r2SCAN meta-GGA run on ZrO2 (space group Pca21), polar orthorhombic structure, axes b < c < a, in shear on (001) along [010], other stresses relaxed finished: length of the most stretched Zr–O bond at 8.8% shear strain = 2.388 angstrom, length of the most stretched Zr–O bond at 9.6% shear strain = 2.423 angstrom
DD-RSH-CAM run on rhombohedral perovskite LaAlO3, substitutional N on the O site (NO) finished: d_min(N–O), q = +3 = 1.43 angstrom, N dopant offset from the lattice site at q = +3 = 1.40 angstrom, d_min(N–Al), q = 0 = 1.95 angstrom, N dopant offset from the lattice site at q = 0 = 0.02 angstrom, d_min(N–Al), q = -1 = 1.90 angstrom, N dopant offset from the lattice site at q = -1 = 0.02 angstrom